Calculated properties

## TiVGe2(100) surface (Imm2, orthorhombic), 4.8 Å film
DFT-PBEsol results
surface energy σ: 1.8 J/m2

## TaW5Nb2C6 (Pm, monoclinic)
PET-OMat-S (machine-learned potential) results
Hill-averaged shear modulus GH: 127.7 GPa
Hill Young's modulus EH: 336.6 GPa
maximum zone-centre vibrational frequency of the computational cell: 705.9 cm-1
mixing energy relative to Ta3NbC3 and W3NbC3 in the R3m structure: -3.144 meV atom⁻¹
Poisson's ratio (Voigt–Reuss–Hill average): 0.318
vL (polycrystal): 5.924 km/s